Calculated properties

* aqueous-phase ligand exchange between [Ti(OH)4(H2O)2] and C8H6O4 yielding [Ti(C8H5O4)(OH)3(H2O)2] + H2O, ligand, in any protonation state: phthalate: PBE0-D3(BJ)/SMD//B3LYP-D4 with no outer waters (remark: not checked against measurements, and ωB97M-V/SMD's mean absolute error on binding constants is 8.1 log units) log10 of the equilibrium constant at 25 °C 6.2
* ligand-exchange equilibrium [Zr(OH)2(H2O)6]²⁺ + C2H2O4 ⇌ [Zr(C2O4)(H2O)6]²⁺ + 2 H2O in water, ligand, in any protonation state: oxalate: DLPNO-CCSD(T)/CBS//B3LYP-D4 plus ωB97M-V/SMD solvation with no outer waters (remark: not checked against measurements, and ωB97M-V/SMD's mean absolute error on binding constants is 8.1 log units) log10 of the equilibrium constant at 25 °C 12.9
* [PtCl3(OH)3]²⁻ + H⁺ + Cl⁻ ⇌ [PtCl4(OH)2]²⁻ + H2O in water: PBE0-D3(BJ)/SMD//B3LYP-D4 with no outer waters and a literature proton hydration energy (remark: not checked against measurements, and ωB97M-V/SMD's mean absolute error on binding constants is 8.1 log units) log10 of the equilibrium constant at 25 °C 15.8
* the aqueous equilibrium [Ge(OH)5]⁻ + C3H4O4 ⇌ [Ge(C3H2O4)(OH)3(H2O)]⁻ + H2O, ligand, in any protonation state: malonate: PBE0-D3(BJ)/SMD//B3LYP-D4 with 12 explicit outer waters (remark: not checked against measurements, and ωB97M-V/SMD's mean absolute error on binding constants is 1.8 log units) log10 of the equilibrium constant at 25 °C 5.5
* aqueous-phase ligand exchange between [Hf(OH)4(H2O)2] and C3H6O3 yielding [Hf(C3H4O3)(OH)2(H2O)3] + H2O, ligand, in any protonation state: L-lactate: ωB97M-V/SMD//B3LYP-D4 with 12 explicit outer waters plus a DLPNO-CCSD(T) correction found without them (remark: not checked against measurements, and ωB97M-V/SMD's mean absolute error on binding constants is 1.8 log units) log10 of the equilibrium constant at 25 °C 9.5
* aqueous-phase ligand exchange between [Hf(OH)4(H2O)2] and C2H2O4 yielding [Hf(C2O4)(OH)2(H2O)3] + H2O, ligand, in any protonation state: oxalate: PBE0-D3(BJ)/SMD//B3LYP-D4 with no outer waters (remark: not checked against measurements, and ωB97M-V/SMD's mean absolute error on binding constants is 8.1 log units) log10 of the equilibrium constant at 25 °C 14.5
* aqueous-phase conversion of [MoF6(OH)]⁻ to [MoF7]⁻ by HF with release of H2O: ωB97M-V/C-PCM//B3LYP-D4 with no outer waters (remark: not checked against measurements, and ωB97M-V/SMD's mean absolute error on binding constants is 8.1 log units) log10 of the equilibrium constant at 25 °C 0.3
* the aqueous equilibrium [As(OH)3] + C6H6O2 ⇌ [As(C6H4O2)(OH)] + 2 H2O, ligand, in any protonation state: catecholate: r2SCAN-D4/SMD//B3LYP-D4 with no outer waters (remark: not checked against measurements, and ωB97M-V/SMD's mean absolute error on binding constants is 8.1 log units) log10 of the equilibrium constant at 25 °C 0.5
* aqueous-phase conversion of [SiO(OH)3]⁻ to [Si(C7H4O3)(OH)3]⁻ by C7H6O3 with release of H2O, ligand, in any protonation state: salicylate: ωB97M-V/SMD//B3LYP-D4 with 12 explicit outer waters (remark: not checked against measurements, and ωB97M-V/SMD's mean absolute error on binding constants is 1.8 log units) log10 of the equilibrium constant at 25 °C 1.9, standard Gibbs energy of reaction at 25 °C -10.8 kJ/mol
* [NbO(OH)3(H2O)2](aq) + C2H2O4 ⇌ [NbO(C2O4)(OH)(H2O)2](aq) + 2 H2O, ligand, in any protonation state: oxalate: LC-ωPBE-D3(BJ)/SMD//B3LYP-D4 with no outer waters (remark: not checked against measurements, and ωB97M-V/SMD's mean absolute error on binding constants is 8.1 log units) log10 of the equilibrium constant at 25 °C 9.5
* 1:1 complex formation in water (SiF2(OH)2 + HF ⇄ SiF3(OH)(H2O)): LC-ωPBE-D3(BJ)/SMD//B3LYP-D4 with no outer waters (remark: not checked against measurements, and ωB97M-V/SMD's mean absolute error on binding constants is 8.1 log units) log10 of the equilibrium constant at 25 °C 0.5
* aqueous equilibrium [WO2(O2)(OH)]⁻ + H2O2 ⇌ [WO(O2)2(OH)(H2O)]⁻, ligand, in any protonation state: peroxide: r2SCAN-D4/SMD//B3LYP-D4 with 12 explicit outer waters (remark: not checked against measurements, and ωB97M-V/SMD's mean absolute error on binding constants is 1.8 log units) log10 of the equilibrium constant at 25 °C 7.9
* the aqueous equilibrium [SiO2(OH)2]²⁻ + C2H2O4 ⇌ [Si(C2O4)(OH)4]²⁻, ligand, in any protonation state: oxalate: ωB97M-V/SMD//B3LYP-D4 with 12 explicit outer waters plus a DLPNO-CCSD(T) correction found without them (remark: not checked against measurements, and ωB97M-V/SMD's mean absolute error on binding constants is 1.8 log units) log10 of the equilibrium constant at 25 °C 8.4
* addition of H⁺ and NCS⁻ to [Hf(OH)4(H2O)2](aq) with loss of H2O to produce [Hf(NCS)(OH)3(H2O)2](aq), ligand, in any protonation state: thiocyanate: r2SCAN-D4/SMD//B3LYP-D4 with no outer waters and a literature proton hydration energy (remark: not checked against measurements, and ωB97M-V/SMD's mean absolute error on binding constants is 8.1 log units) log10 of the equilibrium constant at 25 °C 10.6
* [TiF5(OH)]²⁻ + HF ⇌ [TiF6]²⁻ + H2O in water: ωB97M-V/C-PCM//B3LYP-D4 with no outer waters (remark: not checked against measurements, and ωB97M-V/SMD's mean absolute error on binding constants is 8.1 log units) log10 of the equilibrium constant at 25 °C 11.5
* aqueous-phase ligand exchange between [MoF3(OH)(H2O)2] and HF yielding [MoF4(H2O)2] + H2O: r2SCAN-D4/SMD//B3LYP-D4 with no outer waters (remark: not checked against measurements, and ωB97M-V/SMD's mean absolute error on binding constants is 8.1 log units; a structure keeps a stray imaginary mode) log10 of the equilibrium constant at 25 °C 4.3
* uptake of H⁺ and Cl⁻ ions by the [MoOCl(OH)3(H2O)]⁻ anion in aqueous medium to form [MoOCl2(OH)2(H2O)]⁻ plus H2O: r2SCAN-D4/SMD//B3LYP-D4 with 12 explicit outer waters (remark: not checked against measurements, and ωB97M-V/SMD's mean absolute error on binding constants is 1.8 log units) log10 of the equilibrium constant at 25 °C -2.6
* the aqueous equilibrium [NbO(OH)3(H2O)2] + C6H6O2 ⇌ [NbO(C6H5O2)(OH)2(H2O)] + 2 H2O, ligand, in any protonation state: catecholate: ωB97M-V/SMD//B3LYP-D4 with no outer waters (remark: not checked against measurements, and ωB97M-V/SMD's mean absolute error on binding constants is 8.1 log units) log10 of the equilibrium constant at 25 °C 2.6, standard Gibbs energy of reaction at 25 °C -14.7 kJ/mol
* [Hf(OH)4(H2O)2](aq) + C4H6O6 ⇌ [Hf(C4H3O6)(OH)(H2O)3](aq) + 2 H2O, ligand, in any protonation state: L-tartrate: LC-ωPBE-D3(BJ)/SMD//B3LYP-D4 with no outer waters (remark: not checked against measurements, and ωB97M-V/SMD's mean absolute error on binding constants is 8.1 log units) log10 of the equilibrium constant at 25 °C 11.0
* reaction [MoO2Cl(OH)(H2O)2] + Cl⁻ + H⁺ ⇌ [MoO2Cl2(H2O)2] + H2O in aqueous solution: DLPNO-CCSD(T)/CBS//B3LYP-D4 plus ωB97M-V/SMD solvation with no outer waters and a literature proton hydration energy (remark: not checked against measurements, and ωB97M-V/SMD's mean absolute error on binding constants is 8.1 log units) log10 of the equilibrium constant at 25 °C 7.6
* aqueous-phase ligand exchange between [TaO(OH)3(H2O)2] and C6H6O yielding [Ta(C6H5O)(OH)4(H2O)] + H2O, ligand, in any protonation state: phenolate: ωB97M-V/SMD//B3LYP-D4 with no outer waters (remark: not checked against measurements, and ωB97M-V/SMD's mean absolute error on binding constants is 8.1 log units) log10 of the equilibrium constant at 25 °C 2.3, standard Gibbs energy of reaction at 25 °C -13.1 kJ/mol
* aqueous-phase ligand exchange between [Sn(OH)4(H2O)2] and H4SiO4 yielding [Sn(H3SiO4)(OH)3(H2O)2] + H2O, ligand, in any protonation state: silicate: r2SCAN-D4/SMD//B3LYP-D4 with 12 explicit outer waters (remark: not checked against measurements, and ωB97M-V/SMD's mean absolute error on binding constants is 1.8 log units) log10 of the equilibrium constant at 25 °C -1.2
* [MoO4]²⁻ + C2H2O4 ⇌ [MoO3(C2O4)]²⁻ + H2O in water, ligand, in any protonation state: oxalate: LC-ωPBE-D3(BJ)/SMD//B3LYP-D4 with no outer waters (remark: not checked against measurements, and ωB97M-V/SMD's mean absolute error on binding constants is 8.1 log units) log10 of the equilibrium constant at 25 °C 13.8
* aqueous-phase ligand exchange between [MoO2F(OH)(H2O)2] and HF yielding [MoO2F2(H2O)2] + H2O: LC-ωPBE-D3(BJ)/SMD//B3LYP-D4 with no outer waters (remark: not checked against measurements, and ωB97M-V/SMD's mean absolute error on binding constants is 8.1 log units) log10 of the equilibrium constant at 25 °C 6.0
* [TiO(OH)4]²⁻ + H3PO4 ⇌ [Ti(PO4)(OH)3(H2O)]²⁻ + H2O in water, ligand, in any protonation state: phosphate: ωB97M-V/SMD//B3LYP-D4 with no outer waters (remark: not checked against measurements, and ωB97M-V/SMD's mean absolute error on binding constants is 8.1 log units) log10 of the equilibrium constant at 25 °C 21.6, standard Gibbs energy of reaction at 25 °C -123.1 kJ/mol
* aqueous-phase conversion of [MoO2(HPO4)(OH)(H2O)2]⁻ to [MoO2(H2PO4)2(OH)(H2O)]⁻ by H3PO4 with release of H2O, ligand, in any protonation state: phosphate: LC-ωPBE-D3(BJ)/SMD//B3LYP-D4 with no outer waters (remark: not checked against measurements, and ωB97M-V/SMD's mean absolute error on binding constants is 8.1 log units) log10 of the equilibrium constant at 25 °C 6.5
* aqueous-phase ligand exchange between [Si(OH)4] and C9H7NO yielding [Si(C9H6NO)(OH)3] + H2O, ligand, in any protonation state: 8-hydroxyquinolinate: r2SCAN-D4/SMD//B3LYP-D4 with 12 explicit outer waters (remark: not checked against measurements, and ωB97M-V/SMD's mean absolute error on binding constants is 1.8 log units) log10 of the equilibrium constant at 25 °C -3.2
* aqueous-phase ligand exchange between [Hf(OH)4(H2O)2] and C3H4O4 yielding [Hf(C3H2O4)(OH)2(H2O)3] + H2O, ligand, in any protonation state: malonate: LC-ωPBE-D3(BJ)/SMD//B3LYP-D4 with no outer waters (remark: not checked against measurements, and ωB97M-V/SMD's mean absolute error on binding constants is 8.1 log units) log10 of the equilibrium constant at 25 °C 9.1
* aqueous-phase ligand exchange between [Si(OH)4] and C4H6O6 yielding [Si(C4H5O6)(OH)3] + H2O, ligand, in any protonation state: L-tartrate: ωB97M-V/SMD//B3LYP-D4 with 12 explicit outer waters plus a DLPNO-CCSD(T) correction found without them (remark: not checked against measurements, and ωB97M-V/SMD's mean absolute error on binding constants is 1.8 log units) log10 of the equilibrium constant at 25 °C 0.5
* reaction [MoCl(OH)3(H2O)2] + Cl⁻ + H⁺ ⇌ [MoOCl2(H2O)3] + H2O in aqueous solution: ωB97M-V/SMD//B3LYP-D4 with 12 explicit outer waters (remark: not checked against measurements, and ωB97M-V/SMD's mean absolute error on binding constants is 1.8 log units) log10 of the equilibrium constant at 25 °C 4.1, standard Gibbs energy of reaction at 25 °C -23.3 kJ/mol
* the aqueous equilibrium [Zr(OH)4(H2O)2] + C3H7NO2 ⇌ [Zr(C3H6NO2)(OH)3(H2O)] + 2 H2O, ligand, in any protonation state: L-alaninate: ωB97M-V/C-PCM//B3LYP-D4 with no outer waters (remark: not checked against measurements, and ωB97M-V/SMD's mean absolute error on binding constants is 8.1 log units) log10 of the equilibrium constant at 25 °C 9.3
* the aqueous equilibrium [Ti(OH)4(H2O)2] + C3H7NO2 ⇌ [Ti(C3H6NO2)(OH)3(H2O)] + 2 H2O, ligand, in any protonation state: L-alaninate: PBE0-D3(BJ)/SMD//B3LYP-D4 with no outer waters (remark: not checked against measurements, and ωB97M-V/SMD's mean absolute error on binding constants is 8.1 log units) log10 of the equilibrium constant at 25 °C 9.0